Calculated properties

Crystal & Space group & System & Theory & Remark & Total net spin on germanium atoms [electrons] & Total net spin on oxygen atoms [electrons] & Total net spin on yttrium atoms [electrons] \\
\hline
α-quartz GeO$_2$ & P3$_1$21 & Ge-site Y, q = +1, S = 1, approximate C1 symmetry & r²SCAN on HSE06 geometries & a lower, rearranged state exists; the ground state is unsure & -0.02 & 2.03 & -0.01 \\